DFT results

Ag$_{10}$In$_{3}$SnSb$_{2}$ (Pm, No. 6) by r2SCAN meta-GGA → lattice constant a 8.510 angstrom, cell length b 4.287 angstrom, c-axis lattice parameter 9.256 angstrom
HfSn2GeO8 (P-4m2) by HSE06 hybrid DFT → lattice constant a 3.900 angstrom, c-axis lattice parameter 10.15 angstrom
In$_{3}$Ga$_{2}$P$_{3}$Sb$_{2}$ (Cm, No. 8), Hg-on-Ga substitution (next to 2 P and 2 Sb), on 1 of 6 sublattice sites by r2SCAN meta-GGA → lattice constant a 14.16 angstrom, cell length b 4.160 angstrom, c-axis lattice parameter 10.44 angstrom, mean distance between the dopant and its 4 nearest neighbours 2.670 angstrom, relative change in mean atomic volume 0.837 %
In$_{5}$Ge, (010)-oriented film, with a thickness of about 8 Å by GGA-PBEsol → lattice constant a 3.398 angstrom, cell length b 5.299 angstrom, average nearest-neighbor distance ⟨d$_{NN}$⟩ 3.075 angstrom, thickness between the outermost atoms 5.359 angstrom